amorphous Ga-Zn-O with Ga:Zn = 1:2, O atom (neighbours Zn at 1.89 Å (which has 3 O), Ga at 1.93 Å (4 O), Zn at 2.02 Å (4 O), Zn at 2.31 Å (5 O); 2.36 Å from the defect) at an O vacancy (charge +1; the missing O was bonded to 1 Ga and 2 Zn; nearest metals Ga at 1.8 Å, Zn at 2.1 Å, Zn at 2.3 Å, Zn at 3.2 Å and Ga at 3.4 Å) / HSE06 on r2SCAN geometries (remark: not checked against measurements; a learned potential made the glass; it may ionize in a larger cell; this form is never the stable one in HSE06) / isotropic component of the ¹⁷O hyperfine tensor -122 MHz / smallest-magnitude principal value of the ¹⁷O hyperfine tensor -111 MHz / intermediate-magnitude principal value of the ¹⁷O hyperfine tensor -111 MHz / largest-magnitude ¹⁷O A-tensor principal component -145 MHz
amorphous 1:3:6 indium-gallium-zinc oxide, O atom (neighbours Zn at 1.88 Å (which has 4 O), Zn at 1.91 Å (4 O), In at 2.13 Å (5 O); 2.81 Å from the defect) at an O vacancy (charge +1; the missing O was bonded to 1 Ga and 3 Zn; nearest metals Zn at 1.8 Å, Zn at 2.1 Å, Zn at 2.3 Å, Ga at 2.7 Å and Zn at 2.9 Å) / LAK on r2SCAN geometries (remark: not checked against measurements; a learned potential made the glass; this form is never the stable one in HSE06) / isotropic component of the ¹⁷O hyperfine tensor -53.4 MHz / smallest-magnitude principal value of the ¹⁷O hyperfine tensor -44.1 MHz / intermediate-magnitude principal value of the ¹⁷O hyperfine tensor -44.2 MHz / largest-magnitude ¹⁷O A-tensor principal component -71.8 MHz
Ga2O3 (amorphous), O atom (neighbours Ga at 1.86 Å (which has 4 O), Ga at 1.95 Å (5 O), Ga at 2.15 Å (5 O); 2.62 Å from the defect) at an O vacancy holding one H (charge 0; as H on metal; the missing O was bonded to 3 Ga; nearest metals Ga at 1.2 Å, Ga at 1.8 Å, Ga at 2.5 Å, Ga at 3.1 Å and Ga at 3.2 Å) / r2SCAN (remark: not checked against measurements; a learned potential made the glass; this form is never the stable one in HSE06) / isotropic component of the ¹⁷O hyperfine tensor -48.1 MHz / smallest-magnitude principal value of the ¹⁷O hyperfine tensor -33.3 MHz / intermediate-magnitude principal value of the ¹⁷O hyperfine tensor -33.7 MHz / largest-magnitude ¹⁷O A-tensor principal component -77.4 MHz
non-crystalline InGaZnO4 formed by cooling at 3 kelvin per picosecond, O atom (neighbours Ga at 2.03 Å (which has 4 O), In at 2.15 Å (6 O), In at 2.29 Å (5 O), In at 2.37 Å (6 O); 2.38 Å from the defect) at an O vacancy (charge +1; the missing O was bonded to 1 In, 1 Ga and 1 Zn; nearest metals Ga at 1.6 Å, Zn at 1.8 Å, In at 2.0 Å, Zn at 3.4 Å and In at 3.4 Å) / r2SCAN (remark: not checked against measurements; a learned potential made the glass; this form is never the stable one in HSE06) / isotropic component of the ¹⁷O hyperfine tensor -125 MHz / smallest-magnitude principal value of the ¹⁷O hyperfine tensor -105 MHz / intermediate-magnitude principal value of the ¹⁷O hyperfine tensor -106 MHz / largest-magnitude ¹⁷O A-tensor principal component -164 MHz
amorphous Ga-Zn oxide (Ga:Zn = 1:5), O atom (neighbours Ga at 1.84 Å (which has 3 O), Zn at 1.89 Å (4 O), Zn at 2.01 Å (4 O), Zn at 2.41 Å (4 O); 2.44 Å from the defect) at an O vacancy (charge +1; the missing O was bonded to 1 Ga and 3 Zn; nearest metals Ga at 1.7 Å, Zn at 1.9 Å, Zn at 2.2 Å, Zn at 2.7 Å and Zn at 3.3 Å) / r2SCAN (remark: not checked against measurements; a learned potential made the glass; the structure isn't a minimum in HSE06; this form is never the stable one in HSE06) / isotropic component of the ¹⁷O hyperfine tensor -25.6 MHz / smallest-magnitude principal value of the ¹⁷O hyperfine tensor -13.1 MHz / intermediate-magnitude principal value of the ¹⁷O hyperfine tensor -13.3 MHz / largest-magnitude ¹⁷O A-tensor principal component -50.4 MHz
amorphous 1:2:1 indium-gallium-zinc oxide, O atom (neighbours Ga at 1.84 Å (which has 3 O), Ga at 1.90 Å (4 O), Ga at 1.92 Å (4 O); 2.83 Å from the defect) at an O vacancy (charge +1; the missing O was bonded to 3 Ga; nearest metals Ga at 1.8 Å, Ga at 1.9 Å, Ga at 2.1 Å, Zn at 2.7 Å and Ga at 3.6 Å) / HSE06 on r2SCAN geometries (remark: not checked against measurements; a learned potential made the glass; this form is never the stable one in HSE06) / isotropic component of the ¹⁷O hyperfine tensor -57.3 MHz / smallest-magnitude principal value of the ¹⁷O hyperfine tensor -45.5 MHz / intermediate-magnitude principal value of the ¹⁷O hyperfine tensor -46.1 MHz / largest-magnitude ¹⁷O A-tensor principal component -80.5 MHz
amorphous 1:4:1 indium-gallium-zinc oxide, O atom (neighbours Ga at 1.81 Å (which has 3 O), Ga at 1.92 Å (6 O), Ga at 1.94 Å (5 O); 3.24 Å from the defect) at an O vacancy (charge +1; the missing O was bonded to 1 In, 2 Ga and 1 Zn; nearest metals Ga at 1.7 Å, Zn at 2.0 Å, Ga at 2.3 Å, In at 2.4 Å and Ga at 3.5 Å) / r2SCAN (remark: not checked against measurements; a learned potential made the glass; this form is never the stable one in HSE06) / isotropic component of the ¹⁷O hyperfine tensor -27.0 MHz / smallest-magnitude principal value of the ¹⁷O hyperfine tensor -17.5 MHz / intermediate-magnitude principal value of the ¹⁷O hyperfine tensor -17.8 MHz / largest-magnitude ¹⁷O A-tensor principal component -45.7 MHz
amorphous 2:1:3 indium-gallium-zinc oxide, O atom (neighbours Zn at 1.92 Å (which has 4 O), Zn at 1.93 Å (4 O), Zn at 1.94 Å (3 O), Zn at 2.11 Å (5 O); 5.51 Å from the defect) at an O vacancy (charge +1; the missing O was bonded to 3 In and 1 Zn; nearest metals In at 2.3 Å, In at 2.4 Å, Zn at 2.5 Å, In at 2.8 Å and Ga at 3.0 Å) / r2SCAN (remark: not checked against measurements; a learned potential made the glass; this form is never the stable one in HSE06) / isotropic component of the ¹⁷O hyperfine tensor -35.1 MHz / smallest-magnitude principal value of the ¹⁷O hyperfine tensor -24.6 MHz / intermediate-magnitude principal value of the ¹⁷O hyperfine tensor -24.7 MHz / largest-magnitude ¹⁷O A-tensor principal component -56.0 MHz
amorphous Ga-Zn-O with Ga:Zn = 5:1, O atom (neighbours Ga at 1.84 Å (which has 5 O), Ga at 1.89 Å (3 O), Zn at 1.97 Å (5 O); 3.1 Å from the defect) at an O vacancy holding one H (charge 0; as H on metal; the missing O was bonded to 2 Ga and 1 Zn; nearest metals Ga at 1.9 Å, Ga at 2.0 Å, Zn at 2.3 Å, Ga at 3.2 Å and Ga at 3.3 Å) / r2SCAN (remark: not checked against measurements; a learned potential made the glass; it may ionize in a larger cell; this form is never the stable one in HSE06) / isotropic component of the ¹⁷O hyperfine tensor -66.0 MHz / smallest-magnitude principal value of the ¹⁷O hyperfine tensor -56.0 MHz / intermediate-magnitude principal value of the ¹⁷O hyperfine tensor -56.5 MHz / largest-magnitude ¹⁷O A-tensor principal component -85.5 MHz
amorphous 1:3:2 indium-gallium-zinc oxide, O atom (neighbours Ga at 1.82 Å (which has 4 O), Zn at 1.89 Å (4 O), Zn at 1.90 Å (4 O); 2.8 Å from the defect) at an O vacancy (charge +1; the missing O was bonded to 2 Ga and 2 Zn; nearest metals Zn at 1.6 Å, Ga at 1.8 Å, Ga at 2.3 Å, Zn at 2.4 Å and Ga at 3.4 Å) / HSE06 on r2SCAN geometries (remark: not checked against measurements; a learned potential made the glass; this form is never the stable one in HSE06) / isotropic component of the ¹⁷O hyperfine tensor -39.2 MHz / smallest-magnitude principal value of the ¹⁷O hyperfine tensor -28.1 MHz / intermediate-magnitude principal value of the ¹⁷O hyperfine tensor -28.3 MHz / largest-magnitude ¹⁷O A-tensor principal component -61.4 MHz
amorphous 4:2:3 indium-gallium-zinc oxide, O atom (neighbours Ga at 1.92 Å (which has 3 O), Ga at 2.02 Å (5 O), In at 2.19 Å (6 O), In at 2.22 Å (6 O); 2.96 Å from the defect) at an O vacancy (charge +1; the missing O was bonded to 1 In, 1 Ga and 1 Zn; nearest metals Ga at 1.7 Å, Zn at 1.9 Å, In at 2.1 Å, In at 3.2 Å and Ga at 3.3 Å) / LAK on r2SCAN geometries (remark: not checked against measurements; a learned potential made the glass; this form is never the stable one in HSE06) / isotropic component of the ¹⁷O hyperfine tensor -34.0 MHz / smallest-magnitude principal value of the ¹⁷O hyperfine tensor -27.0 MHz / intermediate-magnitude principal value of the ¹⁷O hyperfine tensor -27.2 MHz / largest-magnitude ¹⁷O A-tensor principal component -47.9 MHz
amorphous Ga-Zn-O with Ga:Zn = 1:1, O atom (neighbours Ga at 1.90 Å (which has 4 O), Ga at 1.91 Å (4 O), Ga at 1.94 Å (3 O); 5.8 Å from the defect) at an O vacancy holding one H (charge 0; as H on metal; the missing O was bonded to 1 Ga and 3 Zn; nearest metals Zn at 2.0 Å, Zn at 2.0 Å, Ga at 2.0 Å, Zn at 2.1 Å and Zn at 3.6 Å) / HSE06 on r2SCAN geometries (remark: not checked against measurements; a learned potential made the glass; this form is never the stable one in HSE06) / isotropic component of the ¹⁷O hyperfine tensor -76.8 MHz / smallest-magnitude principal value of the ¹⁷O hyperfine tensor -68.9 MHz / intermediate-magnitude principal value of the ¹⁷O hyperfine tensor -69.1 MHz / largest-magnitude ¹⁷O A-tensor principal component -92.4 MHz
amorphous 1:1:4 indium-gallium-zinc oxide, O atom (neighbours Ga at 1.86 Å (which has 4 O), Zn at 2.06 Å (5 O), Zn at 2.07 Å (4 O), Zn at 2.08 Å (4 O); 2.87 Å from the defect) at an O vacancy (charge +1; the missing O was bonded to 3 Zn; nearest metals Zn at 1.9 Å, Zn at 1.9 Å, Zn at 2.5 Å, Zn at 3.0 Å and Zn at 3.0 Å) / r2SCAN (remark: not checked against measurements; a learned potential made the glass; it may ionize in a larger cell; this form is never the stable one in HSE06) / isotropic component of the ¹⁷O hyperfine tensor -44.6 MHz / smallest-magnitude principal value of the ¹⁷O hyperfine tensor -38.2 MHz / intermediate-magnitude principal value of the ¹⁷O hyperfine tensor -38.3 MHz / largest-magnitude ¹⁷O A-tensor principal component -57.4 MHz
amorphous In-Ga-O with In:Ga = 1:5, O atom (neighbours Ga at 1.82 Å (which has 4 O), Ga at 1.85 Å (4 O), In at 2.10 Å (4 O); 2.69 Å from the defect) at an O vacancy holding one H (charge 0; as H on metal; the missing O was bonded to 1 In and 2 Ga; nearest metals Ga at 1.8 Å, In at 2.1 Å, Ga at 2.7 Å, Ga at 3.5 Å and Ga at 3.6 Å) / r2SCAN (remark: not checked against measurements; a learned potential made the glass; it may ionize in a larger cell; this form is never the stable one in HSE06) / isotropic component of the ¹⁷O hyperfine tensor -117 MHz / smallest-magnitude principal value of the ¹⁷O hyperfine tensor -108 MHz / intermediate-magnitude principal value of the ¹⁷O hyperfine tensor -109 MHz / largest-magnitude ¹⁷O A-tensor principal component -133 MHz
amorphous 4:1:1 indium-gallium-zinc oxide, O atom (neighbours In at 2.12 Å (which has 5 O), In at 2.17 Å (6 O), In at 2.23 Å (5 O), In at 2.24 Å (6 O); 2.74 Å from the defect) at an O vacancy (charge +1; the missing O was bonded to 4 In; nearest metals In at 2.2 Å, In at 2.2 Å, In at 2.3 Å, In at 2.7 Å and In at 3.8 Å) / r2SCAN (remark: not checked against measurements; a learned potential made the glass; it may ionize in a larger cell; this form is never the stable one in HSE06) / isotropic component of the ¹⁷O hyperfine tensor -86.0 MHz / smallest-magnitude principal value of the ¹⁷O hyperfine tensor -76.0 MHz / intermediate-magnitude principal value of the ¹⁷O hyperfine tensor -77.0 MHz / largest-magnitude ¹⁷O A-tensor principal component -105 MHz
amorphous Ga-Zn-O with Ga:Zn = 2:1, O atom (neighbours Ga at 1.88 Å (which has 4 O), Ga at 1.91 Å (3 O), Ga at 1.94 Å (5 O); 2.55 Å from the defect) at an O vacancy (charge +1; the missing O was bonded to 2 Ga and 1 Zn; nearest metals Ga at 1.5 Å, Zn at 2.3 Å, Ga at 2.4 Å, Ga at 3.0 Å and Ga at 3.1 Å) / HSE06 on r2SCAN geometries (remark: not checked against measurements; a learned potential made the glass; this form is never the stable one in HSE06) / isotropic component of the ¹⁷O hyperfine tensor -90.0 MHz / smallest-magnitude principal value of the ¹⁷O hyperfine tensor -78.0 MHz / intermediate-magnitude principal value of the ¹⁷O hyperfine tensor -78.0 MHz / largest-magnitude ¹⁷O A-tensor principal component -115 MHz
amorphous 5:1:6 indium-gallium-zinc oxide, O atom (neighbours Zn at 1.91 Å (which has 3 O), Zn at 1.99 Å (4 O), Zn at 2.14 Å (4 O), In at 2.32 Å (6 O); 2.78 Å from the defect) at an O vacancy (charge +1; the missing O was bonded to 1 In and 2 Zn; nearest metals Zn at 1.9 Å, Zn at 1.9 Å, In at 2.3 Å, Zn at 2.8 Å and Zn at 3.1 Å) / LAK on r2SCAN geometries (remark: not checked against measurements; a learned potential made the glass; it may ionize in a larger cell; this form is never the stable one in HSE06) / isotropic component of the ¹⁷O hyperfine tensor -44.1 MHz / smallest-magnitude principal value of the ¹⁷O hyperfine tensor -34.9 MHz / intermediate-magnitude principal value of the ¹⁷O hyperfine tensor -35.1 MHz / largest-magnitude ¹⁷O A-tensor principal component -62.3 MHz
amorphous In-Zn oxide (In:Zn = 1:5), O atom (neighbours Zn at 2.00 Å (which has 4 O), Zn at 2.04 Å (4 O), Zn at 2.16 Å (4 O), In at 2.19 Å (5 O); 2.37 Å from the defect) at interstitial H (charge 0; as H on metal; nearest metals Zn at 1.6 Å, Zn at 1.8 Å, In at 2.7 Å, Zn at 2.9 Å and Zn at 2.9 Å) / r2SCAN (remark: a learned potential made the glass; the structure isn't a minimum in HSE06; this form is never the stable one in HSE06) / isotropic component of the ¹⁷O hyperfine tensor -41.0 MHz / smallest-magnitude principal value of the ¹⁷O hyperfine tensor -19.4 MHz / intermediate-magnitude principal value of the ¹⁷O hyperfine tensor -19.6 MHz / largest-magnitude ¹⁷O A-tensor principal component -83.9 MHz
amorphous 2:1:1 indium-gallium-zinc oxide, O atom (neighbours Ga at 1.89 Å (which has 4 O), Zn at 1.90 Å (3 O), Ga at 1.93 Å (4 O); 2.42 Å from the defect) at an O vacancy (charge +1; the missing O was bonded to 1 In, 2 Ga and 1 Zn; nearest metals Ga at 1.8 Å, Ga at 1.9 Å, In at 2.2 Å, Zn at 2.2 Å and In at 3.7 Å) / LAK on r2SCAN geometries (remark: not checked against measurements; a learned potential made the glass; this form is never the stable one in HSE06) / isotropic component of the ¹⁷O hyperfine tensor -60.2 MHz / smallest-magnitude principal value of the ¹⁷O hyperfine tensor -52.0 MHz / intermediate-magnitude principal value of the ¹⁷O hyperfine tensor -52.2 MHz / largest-magnitude ¹⁷O A-tensor principal component -76.4 MHz
amorphous 1:1:2 indium-gallium-zinc oxide, O atom (neighbours Ga at 1.89 Å (which has 4 O), Zn at 2.07 Å (5 O), In at 2.21 Å (6 O), In at 2.34 Å (4 O); 3.55 Å from the defect) at an O vacancy holding one H (charge 0; as H on metal; the missing O was bonded to 1 In and 3 Zn; nearest metals Zn at 1.7 Å, In at 1.9 Å, Zn at 2.1 Å, Zn at 2.6 Å and Zn at 3.5 Å) / HSE06 on r2SCAN geometries (remark: not checked against measurements; a learned potential made the glass; it may ionize in a larger cell; this form is never the stable one in HSE06) / isotropic component of the ¹⁷O hyperfine tensor -87.0 MHz / smallest-magnitude principal value of the ¹⁷O hyperfine tensor -75.0 MHz / intermediate-magnitude principal value of the ¹⁷O hyperfine tensor -76.0 MHz / largest-magnitude ¹⁷O A-tensor principal component -109 MHz
amorphous 10:1:1 indium-gallium-zinc oxide, O atom (neighbours In at 2.14 Å (which has 6 O), Zn at 2.15 Å (5 O), In at 2.17 Å (6 O), In at 2.18 Å (4 O); 2.97 Å from the defect) at an O vacancy holding one H (charge 0; as H on metal; the missing O was bonded to 4 In; nearest metals In at 1.9 Å, In at 2.3 Å, Zn at 2.6 Å, In at 2.8 Å and In at 2.9 Å) / r2SCAN (remark: not checked against measurements; a learned potential made the glass; it may ionize in a larger cell; this form is never the stable one in HSE06) / isotropic component of the ¹⁷O hyperfine tensor -44.4 MHz / smallest-magnitude principal value of the ¹⁷O hyperfine tensor -33.0 MHz / intermediate-magnitude principal value of the ¹⁷O hyperfine tensor -33.2 MHz / largest-magnitude ¹⁷O A-tensor principal component -67.0 MHz
amorphous In-Zn-O with In:Zn = 1:2, O atom (neighbours Zn at 1.97 Å (which has 4 O), Zn at 2.02 Å (4 O), Zn at 2.03 Å (4 O), In at 2.10 Å (4 O); 3.08 Å from the defect) at an O vacancy (charge +1; the missing O was bonded to 1 In and 3 Zn; nearest metals Zn at 1.7 Å, In at 1.8 Å, Zn at 2.2 Å, Zn at 2.7 Å and In at 3.2 Å) / HSE06 on r2SCAN geometries (remark: not checked against measurements; a learned potential made the glass; it may ionize in a larger cell; this form is never the stable one in HSE06) / isotropic component of the ¹⁷O hyperfine tensor -73.0 MHz / smallest-magnitude principal value of the ¹⁷O hyperfine tensor -58.0 MHz / intermediate-magnitude principal value of the ¹⁷O hyperfine tensor -58.0 MHz / largest-magnitude ¹⁷O A-tensor principal component -104 MHz
amorphous In-Ga-O with In:Ga = 1:1, O atom (neighbours In at 2.09 Å (which has 5 O), In at 2.12 Å (5 O), In at 2.14 Å (6 O); 2.78 Å from the defect) at an O vacancy holding two H (charge +1; as H2; the missing O was bonded to 3 Ga; nearest metals Ga at 1.8 Å, Ga at 2.2 Å, Ga at 2.3 Å, Ga at 3.3 Å and In at 3.4 Å) / LAK on r2SCAN geometries (remark: not checked against measurements; a learned potential made the glass; it may ionize in a larger cell; this form is never the stable one in HSE06) / isotropic component of the ¹⁷O hyperfine tensor -54.1 MHz / smallest-magnitude principal value of the ¹⁷O hyperfine tensor -48.5 MHz / intermediate-magnitude principal value of the ¹⁷O hyperfine tensor -48.8 MHz / largest-magnitude ¹⁷O A-tensor principal component -64.9 MHz
amorphous 3:2:1 indium-gallium-zinc oxide, O atom (neighbours Ga at 1.80 Å (which has 3 O), In at 2.13 Å (6 O), In at 2.61 Å (6 O); 3.09 Å from the defect) at an O vacancy (charge +1; the missing O was bonded to 2 In and 2 Ga; nearest metals Ga at 1.8 Å, Ga at 1.9 Å, In at 2.2 Å, In at 2.4 Å and Ga at 3.5 Å) / r2SCAN (remark: not checked against measurements; a learned potential made the glass; this form is never the stable one in HSE06) / isotropic component of the ¹⁷O hyperfine tensor -48.2 MHz / smallest-magnitude principal value of the ¹⁷O hyperfine tensor -34.4 MHz / intermediate-magnitude principal value of the ¹⁷O hyperfine tensor -34.7 MHz / largest-magnitude ¹⁷O A-tensor principal component -75.6 MHz